Calculated properties

vacant O site near the boundary between non-crystalline Al2O3 and non-crystalline InGaZnO4 (layer: amorphous InGaZnO4, distance from interface 2: 1.6 Å, bonded atoms: 2 In + 2 Zn) was studied in TASK (remark: one site in one model; the glass itself may hold the carrier; includes a wider rearrangement of the stack; not converged with the cell's size; a lower structure may be missing; the same calculation in HSE06 missed its lab check), where its trap energy ET − EV for the +2/0 transition, with respect to the a-InGaZnO4 valence band equals 2.08 eV.
Within r2SCAN+rVV10, the ligand transfer F* + Ga(NMe2)3 → NMe2* + GaF(NMe2)2, which hands NMe2 to a top Hf atom (originally bonded to 6 F) on (100) HfF4 (1.52 nm² surface cell) is found to have an equilibrium length of the newly formed N-Hf bond in the optimized product structure of 1.96 Å.
An In atom (neighbours O at 2.06, 2.08, 2.11, 2.15 and 2.44 Å; nearest metal In at 3.26 Å; 5.48 Å from the defect) at an O vacancy holding one H (charge 0; as H on metal; the missing O was bonded to 2 In and 1 Ga; nearest metals Ga at 1.9 Å, In at 2.2 Å, In at 2.3 Å, In at 3.4 Å and In at 3.5 Å) in amorphous indium gallium oxide with an atomic In:Ga ratio of 2:1 was studied in DFT-r2SCAN (remark: a learned potential made the glass; this form is never the stable one in HSE06), where its l = 0 component of the spin population in the atom's PAW augmentation sphere equals 0.002 electrons, its spin-up minus spin-down p occupancy of the atom's PAW sphere equals 0.000 electrons and its d spin density integrated over the atom's PAW sphere equals 0.000 electrons.
Within LDA on r2SCAN+rVV10 geometries, a 180° domain wall of (110) orientation in ZrO2 in its polar orthorhombic Pca2_1 structure (with the tetragonal pattern reversed and the polar layers in register) (remark: not checked against measurements) is found to have a domain wall energy density of 151.4 mJ/m² and a barrier for the whole wall to move one step with oxygen crossing the cation plane of 38.2 mJ/m².
Within r2SCAN-D4/SMD//B3LYP-D4, the aqueous cleavage of the Ge-Si bond of Ge(OSiH3)2(SiH3)-SiH3 (a cluster model of SiGe under its native oxide) by HF (explicit solvation by 3 further H2O, 1 mol dm⁻³ etchant, by an associative mechanism) (remark: this method missed its lab check; ωB97M-V's barriers for Ge and SiGe are far above those from measured etch rates) is found to have a Gibbs energy of activation at 25 °C taken as the largest increase from the reactants or any preceding minimum of 150.3 kJ mol⁻¹ and a log10(k_Eyring/s⁻¹) per bond at 25 °C with 1 mol/L etchant of -13.5.
the reaction Al(CH3CH(CH2)CH3)2* + ScCp2Cl* → Al(CH3CH(CH2)CH3)2Cl* + ScCp2* on Al/Sc-terminated Al3Sc(111) was studied in rev-vdW-DF2 (remark: this method puts whole depositions too far uphill), where its reaction energy with each species adsorbed separately equals 0.07 eV.
the isolated neutral Li–Xe diatomic system (lowest state found, referenced to the free atoms) was studied in scalar-relativistic ωB97M-V (remark: not checked against measurements), where its E_int at R = 0.35 Å equals 950.5 eV, its E_int at R = 0.4 Å equals 689.9 eV, its E_int at R = 0.45 Å equals 517.7 eV, its E_int at R = 0.5 Å equals 396.9 eV, its E_int at R = 0.6 Å equals 240.9 eV and its E_int at R = 0.7 Å equals 150.5 eV.
a substrate-free alpha-Al2O3 film (R-3c corundum) with (0001) orientation and 8 layers of cations (indexed in a 4.8 × 4.8 × 13.0 Å basis, double-sided NH3 adsorption, 1 per side per 20 Å² cell) was studied in r2SCAN on r2SCAN+rVV10 geometries (remark: not checked against measurements; sensitive to the arrangement of H), where its abs(E_vac(top face) − E_vac(bottom face)) equals 0.00 eV.